Task: estimate the DFT (PBEsol) result for the SnS monolayer (SnS structure type) (at +2% strain along the zigzag axis with the other axis held, in a form with no polar shift, on the polar form's lattice) (remark: not checked against measurements).
Answer: relative energy (polar phase set to zero) 3.50 meV per 4-atom cell

Q: What does DFT (r2SCAN) give for the SnS-type SnSe monolayer (at +2% strain along the zigzag axis with the other axis held, in a form with the cell's two metals shifted opposite ways, on the polar form's lattice) (remark: not checked against measurements)?
A: The relative energy (polar phase set to zero) is 86.28 meV per 4-atom cell.

Task: estimate the DFT (r2SCAN) result for the SnS-type GeSe monolayer (at +2% strain along the armchair axis with the other axis held, in a form with the cell's two metals shifted opposite ways, on the polar form's lattice) (remark: not checked against measurements).
Answer: relative energy (polar phase set to zero) 233.34 meV per 4-atom cell

Task: estimate the DFT-LDA result for the SnS-type SnTe monolayer (at +4% strain along the armchair axis with the other axis held, in a form with the polar displacement turned along the zigzag axis, on the polar form's lattice) (remark: not checked against measurements).
Answer: relative energy (polar phase set to zero) 9.18 meV per 4-atom cell

Task: estimate the DFT (PBEsol) result for the SnS-type GeS monolayer (+4% biaxial strain, nonpolar reference structure in the polar cell) (remark: not checked against measurements).
Answer: relative energy (polar phase set to zero) 203.35 meV per 4-atom cell